According to ωB97M-V/SMD//B3LYP-D4 with no outer waters, the aqueous [VO(C₃H₂O₄)(H₂O)₃] complex (distorted octahedral, doublet, ligand bound by 2 carboxyl O; ligand, in any protonation state: malonate) has a minimum Wiberg bond order between V and a carboxyl O of the ligand of 0.48, a highest V–O(carboxyl) Wiberg bond order of 0.49, a V–oxo Wiberg bond index of 2.07, a lowest V–OH2 Wiberg bond index of 0.14 and a maximum V–OH₂ Wiberg bond index of 0.29.